{"formula": "CaCu2GaGe", "sg": "Imm2", "xc": "MACE-MPA-0 (machine-learned potential)", "remark": "without LO-TO splitting", "highest optical phonon frequency at Γ [cm^-1]": 212}
{"formula": "C4HfSiTi2(11-20)", "sg": "P3m1", "case": "5.0 Å slab", "xc": "hybrid DFT (HSE06)", "theoretical minimum direct band gap [eV]": 1.214}
{"formula": "Co3Fe6Ni3Pt4", "sg": "Cmmm", "case": "substitutional silver on the cobalt site (next to 8 Fe and 4 Pt), 1 in every 6 substituted", "xc": "DFT (r2SCAN)", "substitution energy E_sub [eV]": 0.82}
{"formula": "Co2Cu6NiPt7", "sg": "P1", "xc": "DFT (PBEsol)", "atomic volume [Å³ per atom]": 12.9}
{"formula": "BiBr6CsLi2", "sg": "R-3", "case": "substitutional nickel on the lithium site, 1 in every 6 substituted", "xc": "DFT (PBEsol)", "substitution energy E_sub [eV]": 3.91}
{"formula": "LaO4Sb", "sg": "C2/c", "xc": "DFT (PBEsol)", "wavenumber of the lowest-lying optical phonon at the Brillouin zone centre (negative if imaginary) [cm^-1]": 97.58}
{"formula": "In3NiRh2Y3", "sg": "P31m", "case": "substitutional scandium on the yttrium site, 1 in every 9 substituted", "xc": "DFT (r2SCAN)", "lattice parameter a [angstrom]": 7.501, "lattice parameter c [angstrom]": 3.770, "average distance from the impurity site to the 11 nearest atoms [angstrom]": 3.065, "relative change in mean atomic volume [%]": -1.199}
{"formula": "Ir3CoSi2", "sg": "Pmc21", "case": "(110) surface, 3.5 Å film", "xc": "DFT (r2SCAN)", "magnetic moment [μ_B/atom]": 0.49}
{"formula": "AgSb4Sn5", "sg": "Fmmm", "case": "substitutional indium on the tin site (next to 1 Ag and 5 Sb), 1 in every 15 substituted", "xc": "DFT (PBEsol)", "substitution energy E_sub [eV]": 0.06}
{"formula": "HfP2Sc2", "sg": "P4/mbm", "case": "substitutional tellurium on the phosphorus site, 1 in every 16 substituted", "xc": "hybrid DFT (HSE06)", "remark": "doubtful: it includes the strain energy of another functional's geometry", "substitution energy E_sub [eV]": 1.64}
{"formula": "Y5AuSe4", "sg": "I4/m", "case": "(100) surface, 13.6 Å film", "xc": "DFT (PBEsol)", "density of states within about 0.2 eV of the Fermi energy [states/eV per atom]": 0.536}
{"formula": "AlNSiTi", "sg": "P63mc", "xc": "MACE-MPA-0 (machine-learned potential)", "remark": "doubtful: it relaxed to a cell whose proportions differ from the given one's by over 8%", "elastic stiffness c44 [GPa]": 11.89, "Poisson's ratio from the Hill-averaged bulk and shear moduli": 0.398}
{"formula": "Cd4HgS4Te", "sg": "Cm", "xc": "DFT (PBEsol)", "wavenumber of the lowest-lying optical phonon at the Brillouin zone centre (negative if imaginary) [cm^-1]": 21.65}
{"formula": "KNa2CrO4", "sg": "I-42m", "case": "(100) surface, 14.4 Å film", "xc": "DFT (PBEsol)", "magnetic moment [μ_B/atom]": 0.12}
{"formula": "IrNi3Pd2", "sg": "Amm2", "xc": "DFT (PBEsol)", "atomic volume [Å³ per atom]": 12.7}
{"formula": "B-Ta2O5", "sg": "C2/c", "case": "(001) surface, 13.4 Å film", "xc": "DFT (r2SCAN)", "surface energy [J m⁻²]": 1.78}